{"formula": "trigonal In2Al4O9", "sg": "P-3c1", "xc": "r²SCAN", "modulus of rigidity (G) [GPa]": 109, "Young's modulus E [GPa]": 282}
{"formula": "hexagonal Sc2CS", "sg": "P6_3/mmc", "xc": "r²SCAN+rVV10", "atomic volume [A^3/atom]": 15}
{"formula": "orthorhombic GdIrCu", "sg": "Pnma", "xc": "r²SCAN", "remark": "the magnetic order is undecided", "maximum on-site magnetic moment [μ_B]": 7.04, "magnetisation μ0M [T]": 1.51, "modulus of the electron spin polarization P(EF) [%]": 1, "magnetic energy difference ΔE = E_other − EFM (lowest-energy other order) [meV per magnetic atom]": 1}
{"formula": "monoclinic NiCrTe4", "sg": "C2/m", "xc": "r²SCAN+rVV10", "atomic volume [A^3/atom]": 25}